crystal  symmetry  system  functional  remark  result
magnesium fluoride  -  thin (110)-oriented layer, about 10 Å thick, with Cl for the outermost F  PBEsol  -  mean nearest-neighbour (NN) spacing 2.024 Å; geometric thickness (center to center of the outermost atoms) 10.32 Å; nearest-neighbor distance between a substituted site and the rest of the film 2.342 Å
Ag2Cu3  P4/mmm  (100) surface, 4.2 Å film  r2SCAN  -  mean nearest-neighbour (NN) spacing 2.540 Å; film thickness t from the outermost nuclear positions 3.003 Å; minimum interatomic distance 2.417 Å
Pd3CuIn2  P4/mmm  (110) surface, 9.2 Å film  r2SCAN  -  mean nearest-neighbour (NN) spacing 2.673 Å; film thickness t from the outermost nuclear positions 7.459 Å; minimum interatomic distance 2.592 Å
RbK2OsO4  I-4m2  (100) surface, 15.8 Å film  r2SCAN  -  mean nearest-neighbour (NN) spacing 2.174 Å; film thickness t from the outermost nuclear positions 14.84 Å; minimum interatomic distance 1.787 Å
ScTiNi  Pnma  (001) surface, 11.0 Å film  r2SCAN  -  mean nearest-neighbour (NN) spacing 2.393 Å; film thickness t from the outermost nuclear positions 9.947 Å; minimum interatomic distance 2.284 Å
SrPt2InSb  P2_1/m  (100) surface, 9.4 Å film  r2SCAN  -  mean nearest-neighbour (NN) spacing 2.743 Å; film thickness t from the outermost nuclear positions 8.085 Å; minimum interatomic distance 2.638 Å
U2CrN3  Immm  (010) surface, 5.5 Å film  PBEsol  doubtful  mean nearest-neighbour (NN) spacing 2.116 Å; film thickness t from the outermost nuclear positions 4.141 Å; minimum interatomic distance 1.925 Å
Ti3Ni5  P4/mmm  (110) surface, 4.3 Å film  r2SCAN  -  mean nearest-neighbour (NN) spacing 2.345 Å; film thickness t from the outermost nuclear positions 2.250 Å; minimum interatomic distance 2.306 Å
Ti2Pt  I4/mmm  (100) surface, 7.8 Å film  r2SCAN  -  mean nearest-neighbour (NN) spacing 2.645 Å; film thickness t from the outermost nuclear positions 6.188 Å; minimum interatomic distance 2.586 Å
CoCl3  P-31m  sheet, 4 layers  r2SCAN+rVV10  -  mean nearest-neighbour (NN) spacing 2.238 Å; geometric thickness (center to center of the outermost atoms) 19.75 Å; mean layer spacing 5.739 Å
Mn3Pt  Pm-3m  (311) surface, 6.5 Å film  PBEsol  doubtful  mean nearest-neighbour (NN) spacing 2.497 Å; film thickness t from the outermost nuclear positions 5.870 Å; minimum interatomic distance 2.461 Å
CsRbBr2F2  I4mm  (100) surface, 8.3 Å film  HSE06  -  mean nearest-neighbour (NN) spacing 2.502 Å; film thickness t from the outermost nuclear positions 6.769 Å; minimum interatomic distance 2.334 Å
Li2SrGeS4  I-42m  (100) surface, 16.3 Å film  PBEsol  -  mean nearest-neighbour (NN) spacing 2.367 Å; film thickness t from the outermost nuclear positions 15.82 Å; minimum interatomic distance 2.190 Å
NbAu2Zn3  P4/mmm  (101) surface, 5.5 Å film  r2SCAN  -  mean nearest-neighbour (NN) spacing 2.579 Å; film thickness t from the outermost nuclear positions 4.573 Å; minimum interatomic distance 2.489 Å
Ag3Zn3Al  P6_3/m  (0001) surface, 8.9 Å film  r2SCAN  -  mean nearest-neighbour (NN) spacing 2.737 Å; film thickness t from the outermost nuclear positions 6.844 Å; minimum interatomic distance 2.716 Å
PdNb2S2Se4  C2/m  2D sheet, 1 layer  r2SCAN+rVV10  -  mean nearest-neighbour (NN) spacing 2.459 Å; geometric thickness (center to center of the outermost atoms) 3.534 Å; unit-cell edge length a 3.345 Å; lattice parameter b 18.77 Å
SbVS4  P2/m  sheet, 3 layers  r2SCAN+D3(BJ)  -  mean nearest-neighbour (NN) spacing 2.390 Å; geometric thickness (center to center of the outermost atoms) 14.47 Å; mean layer spacing 5.798 Å
Hf2V3Fe  P63/mmc  (10-10) surface, 13.3 Å film  r2SCAN  -  mean nearest-neighbour (NN) spacing 2.587 Å; film thickness t from the outermost nuclear positions 11.81 Å; minimum interatomic distance 2.392 Å
GaAl3N3Sb  P3m1  2D sheet, 1 layer  r2SCAN+rVV10  -  mean nearest-neighbour (NN) spacing 2.007 Å; geometric thickness (center to center of the outermost atoms) 10.31 Å; unit-cell edge length a 3.102 Å
ScZrZn3  Cmcm  (001) surface, 8.5 Å film  r2SCAN  -  mean nearest-neighbour (NN) spacing 2.645 Å; film thickness t from the outermost nuclear positions 6.603 Å; minimum interatomic distance 2.405 Å
La2Y2Ge2O  I4/mmm  (100) surface, 4.5 Å film  r2SCAN  -  mean nearest-neighbour (NN) spacing 2.673 Å; film thickness t from the outermost nuclear positions 3.562 Å; minimum interatomic distance 2.171 Å
CaPdSeO6  P312  (11-20) surface, 7.5 Å film  HSE06  -  mean nearest-neighbour (NN) spacing 1.823 Å; film thickness t from the outermost nuclear positions 6.965 Å; minimum interatomic distance 1.639 Å
BaIrRhP2  I-4m2  (100) surface, 3.9 Å film  r2SCAN  -  mean nearest-neighbour (NN) spacing 2.442 Å; film thickness t from the outermost nuclear positions 3.860 Å; minimum interatomic distance 2.224 Å
La2YCu3O6  C2/m  (110) surface, 7.2 Å film  PBEsol  -  mean nearest-neighbour (NN) spacing 1.900 Å; film thickness t from the outermost nuclear positions 6.264 Å; minimum interatomic distance 1.778 Å
BaYAg2  P4/mmm  (110) surface, 5.3 Å film  r2SCAN  -  mean nearest-neighbour (NN) spacing 3.031 Å; film thickness t from the outermost nuclear positions 3.229 Å; minimum interatomic distance 2.847 Å
Ga4AlAs5  Cm  (010) surface, 4.0 Å film  r2SCAN  -  mean nearest-neighbour (NN) spacing 2.388 Å; film thickness t from the outermost nuclear positions 2.511 Å; minimum interatomic distance 2.385 Å
TiPdNiGa  F-43m  (110) surface, 8.5 Å film  r2SCAN  -  mean nearest-neighbour (NN) spacing 2.520 Å; film thickness t from the outermost nuclear positions 6.436 Å; minimum interatomic distance 2.429 Å
LiRhSe2  P-3m1  (10-10) surface, 9.8 Å film  r2SCAN  -  mean nearest-neighbour (NN) spacing 2.513 Å; film thickness t from the outermost nuclear positions 8.493 Å; minimum interatomic distance 2.394 Å
CaScTiPt2  I-4m2  (100) surface, 8.7 Å film  r2SCAN  -  mean nearest-neighbour (NN) spacing 2.640 Å; film thickness t from the outermost nuclear positions 6.940 Å; minimum interatomic distance 2.426 Å
ThNiAl  P-62m  (10-10) surface, 18.0 Å film  r2SCAN  -  mean nearest-neighbour (NN) spacing 2.695 Å; film thickness t from the outermost nuclear positions 17.02 Å; minimum interatomic distance 2.502 Å
Ti4MoCo3  P4/mmm  (110) surface, 10.7 Å film  r2SCAN  -  mean nearest-neighbour (NN) spacing 2.490 Å; film thickness t from the outermost nuclear positions 8.930 Å; minimum interatomic distance 2.345 Å
antimony trisulfide  P-1  2D sheet, 1 layer  r2SCAN+D3(BJ)  -  mean nearest-neighbour (NN) spacing 2.451 Å; geometric thickness (center to center of the outermost atoms) 2.657 Å; unit-cell edge length a 6.261 Å; lattice parameter b 8.893 Å